First-principles data

Task: estimate the transition-state theory on ωB97M-V//r²SCAN+rVV10 result for the reaction C5H9O2* + H2O → tBuCOOH + OH* at a full inhibitor layer of pivalic acid (bound by tBuCOOH + OH* → C5H9O2* + H2O; 3.3 per nm²) on a-HfO$_{2}$ with a surface OH coverage of 6.7 per nm² (cell footprint 1.19 nm², gas pressure set to 10 Pa) (remark: r2SCAN+rVV10 missed its lab check on layers' densities and losses; a higher saddle may lie on the way; includes a rearrangement of the surface; one patch of a glass that a learned potential made).
Answer: k$_{B}$ T² d ln k/dT for the reaction from the adsorbed state at 250 °C 1.22 eV and common logarithm of the forward reaction rate coefficient (per second, from the adsorbed state) at 250 °C 0.8

Task: estimate the transition-state theory on r²SCAN+rVV10 result for the reaction Mo(PhEt)2 → C16H19Mo* + H* (by C-H scission; Mo(PhEt)2 = bis(ethylbenzene)molybdenum) at a full inhibitor layer of butanethiol (bound by BuSH → C4H9S* + ½ H2; 6.1 per nm²), less one molecule per cell, on clean (110) surface of tungsten (cell footprint 1.48 nm², gas pressure set to 10 Pa) (remark: not checked against measurements; an unconfirmed saddle; the reference layer relaxed to a lower form; with estimated vibrations).
Answer: k$_{B}$ T² d ln k/dT for the reaction from the adsorbed state at 250 °C 1.27 eV, base-10 logarithm of the Arrhenius A factor for reaction from the adsorbed precursor state in s⁻¹ at 250 °C 11.6, common logarithm of the forward reaction rate coefficient (per second, from the adsorbed state) at 250 °C -0.6 and log10 of the backward rate constant (s⁻¹) at 250 °C 10.0

Q: What does transition-state theory on r²SCAN+rVV10 give for the reaction SiH2(NEt2)2 → C8H21N2Si* + H* (by C-H scission; SiH2(NEt2)2 = bis(diethylamino)silane) at a full inhibitor layer of aniline (bound by aniline → C6H6N* + ½ H2; 5.4 per nm²), less one molecule per cell, on clean (111) surface of copper (cell footprint 1.48 nm², gas pressure set to 10 Pa) (remark: not checked against measurements; with estimated vibrations)?
A: The k$_{B}$ T² d ln k/dT for the reaction from the adsorbed state at 250 °C is 1.95 eV, the base-10 logarithm of the Arrhenius A factor for reaction from the adsorbed precursor state in s⁻¹ at 250 °C is 12.2, the common logarithm of the forward reaction rate coefficient (per second, from the adsorbed state) at 250 °C is -6.5, the log10 of the backward rate constant (s⁻¹) at 250 °C is 8.7 and the log10 of the reaction probability per surface collision at 250 °C is -20.9.

Task: estimate the transition-state theory on r²SCAN+rVV10 result for the reaction MoO2Cl2 → MoO2Cl2* (between the inhibitors) at a full inhibitor layer of isopropanol (bound by iPrOH → C3H7O* + ½ H2; 5.0 per nm²), less one molecule per cell, on pristine TiN(100) (cell footprint 1.78 nm², gas pressure set to 10 Pa) (remark: not checked against measurements; a lower path may exist; from a constrained structure, not a true saddle; the top may be a constrained point on the way into the layer; with estimated vibrations).
Answer: k$_{B}$ T² d ln k/dT for the reaction from the adsorbed state at 400 °C 1.27 eV, base-10 logarithm of the Arrhenius A factor for reaction from the adsorbed precursor state in s⁻¹ at 400 °C 14.8, common logarithm of the forward reaction rate coefficient (per second, from the adsorbed state) at 400 °C 5.4, log10 of the backward rate constant (s⁻¹) at 400 °C -9.5 and log10 of the reaction probability per surface collision at 400 °C -0.1

Q: What does transition-state theory on HSE06-D3(BJ)//r²SCAN+rVV10 give for the reaction Ru(tmm)(CO)3 → Ru(tmm)(CO)2* + CO (Ru(tmm)(CO)3 = tricarbonyl(trimethylenemethane)ruthenium) at a full inhibitor layer of (dimethylamino)trimethylsilane (bound by SiMe3(NMe2) → SiC4H12N* + CH3*; 0.9 per nm²) on bare amorphous Al2O3 (1.11 nm² cell, gas at 10 Pa) (remark: not checked against measurements; an unconfirmed saddle; one patch of a glass that a learned potential made; with estimated vibrations)?
A: The k$_{B}$ T² d ln k/dT for the reaction from the adsorbed state at 250 °C is 1.73 eV, the common logarithm of the forward reaction rate coefficient (per second, from the adsorbed state) at 250 °C is -3.7, the log10 of the backward rate constant (s⁻¹) at 250 °C is 8.9 and the log10 of the reaction probability per surface collision at 250 °C is -12.6.

Task: estimate the transition-state theory on optB88-vdW//r²SCAN+rVV10 result for the reaction Al(iBu)3 → C12H26Al* + H* (by C-H scission; Al(iBu)3 = triisobutylaluminium) at a full inhibitor layer of aniline (bound by aniline → C6H6N* + ½ H2; 1.9 per nm²) on clean (0001) surface of ruthenium (cell footprint 1.57 nm², gas pressure set to 10 Pa) (remark: not checked against measurements; with estimated vibrations).
Answer: k$_{B}$ T² d ln k/dT for the reaction from the adsorbed state at 250 °C 1.37 eV, common logarithm of the forward reaction rate coefficient (per second, from the adsorbed state) at 250 °C -0.1, log10 of the backward rate constant (s⁻¹) at 250 °C 4.9 and log10 of the reaction probability per surface collision at 250 °C -0.1

Task: estimate the transition-state theory on ωB97M-V//r²SCAN+rVV10 result for the reaction Ru(PhEt)(Et-chd) → Ru(PhEt)* + Et-chd (with further changes of bonds; Ru(PhEt)(Et-chd) = (1-ethyl-1,4-cyclohexadiene)(ethylbenzene)ruthenium) on α-cristobalite SiO2(101) with 4.9 Si-H per nm² (1.63 nm² cell, gas at 10 Pa) (remark: r2SCAN+rVV10 missed its lab check on sticking probabilities; a lower path may exist; an upper limit; from a constrained structure, not a true saddle; with estimated vibrations).
Answer: k$_{B}$ T² d ln k/dT for the reaction from the adsorbed state at 250 °C 1.43 eV, common logarithm of the forward reaction rate coefficient (per second, from the adsorbed state) at 250 °C -0.4 and log10 of the reaction probability per surface collision at 250 °C -11.9